* gallium oxide Ga₂O₃ [#12], β-Ga2O3 structure, b < c < a, β = 104°, uniaxial strain perpendicular to (001), in-plane lattice parameters fixed: DFT-r2SCAN (remark: past the first instability in r2SCAN) in-plane normal stress in the [010] direction at the highest stress (tensile positive, compressive negative) 4.30 GPa, normal stress along the in-plane direction transverse to [010] at the highest stress (tensile positive, compressive negative) 11.5 GPa, smallest gallium–oxygen separation at maximum stress between atoms that were neighbours at zero strain 1.86 Å, d_max(Ga–O) at peak stress over pairs that are neighbors at zero strain 2.28 Å